crystal	space group	case	theory	remark	result
regular O atom (as a self-trapping site) near the interface of amorphous HfO2 on amorphous InGaZn4O7	-	interface 1, depth 2.3 Å into a-InGaZn4O7, CN(Ga) = 1, CN(In) = 1, CN(Zn) = 1	TASK	one site in one model; shallow levels aren't counted	stable charge across the gap of amorphous InGaZn4O7 0.00 e
hafnium silicate (HfSiO4)	I41/amd	Si_Hf–Ti_Hf pair, ground-state configuration in each charge state	DFT (r2SCAN)	the supercell may bias an open shell's anisotropy; not checked against measurements	slope of the formation energy with tensile biaxial strain in the (001) plane (charge +1, Fermi level at the valence band top) 501 meV/%; slope of the formation energy with tensile strain under uniaxial stress along [100] (charge +1, Fermi level at the valence band top, minimum over orientations) 214 meV/%; slope of the formation energy with tensile strain under uniaxial stress along [100] (charge +1, Fermi level at the valence band top, maximum over orientations) 262 meV/%
amorphous oxide of In and Ga in the atomic ratio 1:2	-	O atom (neighbours Ga at 1.82 Å (which has 4 O), In at 2.21 Å (7 O), In at 2.22 Å (5 O); 2.97 Å from the defect) at an O vacancy (charge 0; the missing O was bonded to 1 In and 2 Ga; nearest metals In at 1.7 Å, Ga at 1.8 Å, Ga at 2.8 Å, Ga at 3.1 Å and In at 3.3 Å)	r2SCAN ΔSCF	not checked against measurements; a learned potential made the glass; includes a lasting rearrangement of the glass	core-level O 1s binding-energy shift (relative to its element's mean in the defect-free film) -0.83 eV
the reaction dmap* → CH3CHCH2N(CH3)CH3* + O* on Al-terminated Ni2Al3(10-11)	-	dmap: 1-dimethylamino-2-propoxide	harmonic transition-state theory on optB88-vdW//rev-vdW-DF2	the same calculation in rev-vdW-DF2 missed its lab check on barriers	log10 of the forward rate constant in s⁻¹ (200 °C) 1.6; log10 of the forward rate constant in s⁻¹ (300 °C) 3.7; log10 of the forward rate constant in s⁻¹ (400 °C) 5.2; log10 of the backward rate constant in s⁻¹ (300 °C, per site at unit coverages) -11.3
splitting of surface-bound HI into hydrogen and iodine adatoms on the (110) face of molybdenum already carrying 2.7 CH2CHCH2 per square nanometer	-	cell cross-section 1.12 nm^2	rev-vdW-DF2	this method missed its lab check on clean surfaces' barriers; any barrier to entering the layer is left out	energy of the transition state relative to the gas-phase reactant -0.48 eV
hydrolysis of Si(OSiH3)(OH)F–OSiH3 (a cluster mimicking SiO2) at the Si–O bond promoted by NH3(aq)	-	explicit solvation by 3 further H2O, 1 mol dm⁻³ etchant, by an associative mechanism	LC-ωPBE-D3(BJ)/SMD//B3LYP-D4	this method missed its lab check	Gibbs energy barrier at 25 °C (largest rise from the reactants or any minimum reached first) 49.5 kJ/mol; log10 of the Eyring rate per bond in s⁻¹ (25 °C, 1 mol/L of etchant) 4.1
monoclinic HfO2	P21/c	Sc on Hf's site next to interstitial Cu, net spin 1 μB at charge -1 and 0 μB at charge -2	DFT (r2SCAN)	one charge is never the lowest (negative U); such energies were too low in their lab check	vertical photoionization energy (electron release from charge -2) 1.46 eV
hydroxylated α-cristobalite SiO2(101) (single silanols, 4.9 OH/nm²)	-	band of the C-C stretch of CH bonded to two C and Ru (the lower in wavenumber of 2 such; one mode per cell) at the reacting site before the step O-Ru(C5H5)* + H2O + H2O → O-Ru(OH)* + CpH + H2O (earlier: RuCp2 binds at O-H and loses Cp as CpH), supercell cross-section 1.6 nm²	DFT (PBEsol)	not checked against measurements; rough, from few k-points	infrared intensity (per cell, summed over both in-plane directions) 1.5 km/mol
bare Cu(100)	-	O atom (bonded to C, and to Cu of the surface) of intact adsorbed acetic acid, coverage 0.99 per nm²	RPBE ΔSCF on r2SCAN+rVV10 geometries	not checked against measurements	core-level O 1s binding-energy shift (relative to O bonded to C in gaseous AcOH, after adding the adsorbate-free surface's work function) -1.51 eV
second intermediate in the aqueous cleavage of the Si-Ge bond of SiF3-Ge(SiH3)3 (a cluster model of SiGe) by F⁻	-	3 further explicit waters, etchant at 1 mol/L, associative path; at this point: adduct	B3LYP-D4/C-PCM	-	Si-Ge distance (bond to the leaving group) 2.484 Å; Si-O distance (new bond) 1.956 Å; angle between the new bond and the bond to the leaving group 91 degrees
the reaction Al(CH3)2BrCl* → Al(CH3)BrCl* + CH3* on Al-terminated D023-ZrAl3(110)	-	-	optB88-vdW//rev-vdW-DF2	the same calculation in rev-vdW-DF2 missed its lab check	activation barrier from the adsorbed reactant 1.13 eV
indium phosphide (InP)	-	C_In, charge state -1, C relaxed off-center	r2SCAN + T-matrix	not checked against measurements; the defect's scattering is probably a little low; a charged defect's resonance can depend on the cell's size; rough, as its electronic state depends on the k-points	lowest resonant phonon-scattering frequency (sharp or broad, from the scattering phase shifts) 3.1 THz